First-principles data

Compound	Space group	Theory	Incompressibility [GPa]
BaSr3SnGe3	Pmm2	PET-MAD-S 1.6 (machine-learned potential)	37
Rb2NbSeCl5	I4mm	GGA-PBEsol	13
ordered SrScIn0.25Ga0.75	I4mm	PET-MAD-S 1.6 (machine-learned potential)	45
TlMgO6Cl	P312	HSE	139
Al4HgSb4S	R3m	r²SCAN	55
ZnAuAl2Ba	I4mm	PET-MAD-S 1.6 (machine-learned potential)	59
GaZn2Ti3	P4/mmm	PET-OMat-S (machine-learned potential)	107
InPdZr6	Pm-3	HSE12	111
AuAsS	Pnma	GGA-PBEsol	69
AuLaS3	P21/m	SevenNet-l3i5+D3(BJ) (machine-learned potential)	55
Y2GaSi2	P4/mbm	GGA-PBEsol	82
AlPtGe	F-43m	HSE	135